## Co₅O₈ (C2)
r²SCAN+U results
atomic volume: 10 Å3/atom

## Ra₂AcNbO₆ (P2₁)
HSE06 hybrid DFT results
calculated band gap: 4.9 eV

## KAu₃S₂ (R-3m)
r²SCAN+rVV10 results
calculated band gap: 3.1 eV

## Na₂MgMnO₄ (P2/m)
r²SCAN+U results
atomic volume: 10 Å3/atom

## Si3O4BrCl3 (C2)
PBE0 results
calculated band gap: 7.6 eV

## YCrS₃ (Pnma)
r2SCAN meta-GGA results
density: 4.13 g/cm3
crystal binding energy relative to isolated atoms: 5.00 eV/atom

## RaThF₆ (R-3c)
r²SCAN+rVV10 results
atomic volume: 16 Å3/atom

## NaLiThN₂ (P-3m1)
HSE06+D3 results
calculated band gap: 3.2 eV